Simulation summary

## clean Cu(111) surface, reaction C8H17S* → C8H16 + SH* at a full inhibitor layer of 1-octanethiol (bound by OctSH → C8H17S* + ½ H2; 6.1 per nm²), 1.48 nm² supercell
optB88-vdW//r2SCAN+rVV10 results
remark: r2SCAN+rVV10 missed its lab check on layers' densities and losses
E_rxn, separated final state: 2.33 eV

## amorphous SiO2 surface bearing 4.1 OH groups per nm², reaction [C4H7O2]* + Hf(NMe2)4 → NMe2* + [C4H7O2]Hf(NMe2)3 (Hf(NMe2)4 = tetrakis(dimethylamido)hafnium) at a full inhibitor layer of butanoic acid (bound by nPrCOOH + OH* → C4H7O2* + H2O; 3.4 per nm²), 1.45 nm² supercell
HSE06-D3(BJ)//r2SCAN+rVV10 results
remark: not checked against measurements; one patch of a glass that a learned potential made; the slab has a lower form
reaction energy from the separated reactants to the adsorbed products: -1.68 eV

## clean Mo(110) surface, reaction MoF6 → MoF4* + F* + F*, 1.12 nm² supercell
RPBE//r2SCAN+rVV10 results
remark: not checked against measurements
ΔE_rxn (separated reactants → adsorbed products, surface annealed): -3.65 eV

## decomposition of surface-bound HCHO to surface-bound CH2 and oxygen adatom on Ru(10-11)
rev-vdW-DF2 results
remark: not checked against measurements
reaction energy at infinite separation of the adsorbed species: -0.91 eV

## amorphous Al2O3 surface bearing 7.2 OH groups per nm², reaction O-[C3H9Si]* + MoOF4 → O-MoOF3* + [C3H9Si]F at a full inhibitor layer of (dimethylamino)trimethylsilane (bound by SiMe3(NMe2) + H* → SiC3H9* + C2H7N; 2.7 per nm²), 1.11 nm² supercell
rev-vdW-DF2//r2SCAN+rVV10 results
remark: not checked against measurements; one patch of a glass that a learned potential made; the slab has a lower form
reaction energy from the separated reactants to the adsorbed products: -1.11 eV
energy of the separated products relative to the separated reactants: -0.85 eV

## reaction chd* → cyclo[CH2CHCHCHCHCH]* + H* on Mo/N-terminated β-Mo2N(001), chd: 1,3-cyclohexadiene
rev-vdW-DF2 results
remark: not checked against measurements
reaction energy at infinite separation of the adsorbed species: -0.24 eV

## amorphous Ta2O5 with 4.7 OH per nm², reaction OH* + AcOH → OAc* + H2O (AcOH = acetic acid), 1.27 nm² cell
r2SCAN+rVV10 results
remark: not checked against measurements; one patch of a glass that a learned potential made; the slab has a lower form
reaction energy from the separated reactants to the adsorbed products: -1.27 eV
energy of the separated products relative to the separated reactants: 0.03 eV
net reaction energy with reactants and products at infinite separation and the surface annealed: -0.31 eV
gaseous product desorption energy: 1.30 eV

## conversion of surface-bound cyclo[C(CHCH)CCHCHCH] to cyclo[C(CCH)CCHCHCH] by O adatoms, with OH* as co-product, on Rh(211)
rev-vdW-DF2 results
remark: not checked against measurements
reaction energy at infinite separation of the adsorbed species: -0.32 eV

## hydrogen-terminated silicon (110) surface with one H atom on each topmost Si, reaction Si-H* + AsH3 → Si-AsH2* + H2, 1.25 nm² supercell
ωB97M-V//r2SCAN+rVV10 with a CCSD(T) cluster correction results
remark: not checked against measurements
reaction energy from the separated reactants to the adsorbed products: -0.41 eV
energy of the separated products relative to the separated reactants: -0.35 eV
gaseous product desorption energy: 0.05 eV

## reaction C2H4* → 2 CH2* on Si-terminated C49-TiSi2(021) (axes a < c < b)
rev-vdW-DF2 results
remark: not checked against measurements
reaction energy at infinite separation of the adsorbed species: 0.01 eV

## cyclo[CCCH2CH2CCH(O)CH2CH2]* → cyclo[CCCH2CH2CH(O)CCHCH2]* + H* on Ir(211)
r2SCAN+rVV10//rev-vdW-DF2 results
remark: not checked against measurements
reaction energy at infinite separation of the adsorbed species: -0.65 eV

## the reaction CH3CH(CH3)NCHCHNC(CH)CH3* → CH3CH(CH3)NCCHNC(CH)CH3* + H* on Al/Co-terminated CoAl(110)
optB88-vdW//rev-vdW-DF2 results
remark: not checked against measurements; the program warned about an electronic state
reaction energy at infinite separation of the adsorbed species: -0.42 eV

## ring ligand loss from adsorbed Ti(cyclo[CCHCHCHCHCH]) to give Ti* and cyclo[CCHCHCHCHCH]* on the Al termination of Al3Ti(110)
RPBE//rev-vdW-DF2 results
remark: this method puts whole depositions too far uphill
reaction energy at infinite separation of the adsorbed species: 1.24 eV

## surface reaction CH3CCH(a) → CH2CCH(a) + H(a) on the Si termination of hexagonal MoSi2(10-11)
RPBE//rev-vdW-DF2 results
remark: not checked against measurements
reaction energy at infinite separation of the adsorbed species: 0.20 eV

## the reaction SiClN(C(CH3)(NCH3))(CH3)* → Me-amd* + SiCl* on Si-terminated NiSi2(111), Me-amd: N,N'-dimethylacetamidinate
rev-vdW-DF2 results
remark: not checked against measurements
reaction energy at infinite separation of the adsorbed species: 0.17 eV

## clean W(110) surface, reaction Ru(tmm)(CO)3 → Ru(tmm)(CO)2* + CO* (Ru(tmm)(CO)3 = tricarbonyl(trimethylenemethane)ruthenium), 1.13 nm² supercell
optB88-vdW//r2SCAN+rVV10 results
remark: not checked against measurements
ΔE_rxn (separated reactants → adsorbed products, surface annealed): -5.12 eV

## Co(0001) with 4.8 I/nm² on the terrace, etch step *CoI + *I → CoI2(g) (the Co is an adatom, and takes I from the terrace), 0.84 nm² surface cell
rev-vdW-DF2//r2SCAN+rVV10 results
remark: not checked against measurements; another form of the site takes a further ligand with no barrier; other bonds change too; the open-shell product is less sure
energy of reaction with the products at infinite separation: 2.89 eV